{"formula": "adsorbate-free CoSi2(111) cut to expose an intact Si-Co-Si sandwich layer", "case": "surface Si atom (bonded to 3 Co and 3 Si, and to C of the adsorbate; level with the adsorbate-free surface's top heavy atom; one of 2 alike) beside reacted InMe3 (split into CH3In (on Co and Si), CH3 (on Co and Si) and CH3 (on Si)), adsorption density 0.91 nm⁻²", "xc": "r2SCAN+rVV10", "remark": "other products may be lower", "Si-Co bond length (min) [angstrom]": 2.32, "longest Si-Co bond distance [angstrom]": 2.35, "smallest bonded Si–Si distance [angstrom]": 2.57, "maximum bond distance r_max(Si–Si) [angstrom]": 2.58, "substrate–adsorbate bond distance d(Si–C) [angstrom]": 1.90}